| Compound | Space group | System | Functional | Result |
|---|---|---|---|---|
| monoclinic Cu<sub>2</sub>ZrSSeTe(001) surface | C2/m | 7.0 Å thick | DFT-HSE06 | calculated min. direct gap 1.006 eV |
| Ni<sub>2</sub>WTiHf<sub>2</sub>Si<sub>6</sub> | Cm | - | DFT-r2SCAN | electronic DOS in a window of about ±0.4 eV centered on the Fermi energy 0.523 states/eV per atom; ΔE<sub>mix</sub> vs. Amm2 HfTiNiSi<sub>3</sub> and Amm2 HfWNiSi<sub>3</sub> -9.314 meV per atom |
| InGaSe3 | P21/m | sheet, 1 layer | rVV10 | mean distance to the closest neighbouring atom 2.514 Å; separation of the outermost nuclei along the surface normal 3.392 Å; length of lattice vector a 3.945 Å; b-axis length 6.913 Å |
| Ti3Nb | Amm2 | (010) surface, 7.9 Å film | vdW-DF-cx | electronic DOS in a window of about ±0.2 eV centered on the Fermi energy 1.368 states/eV per atom |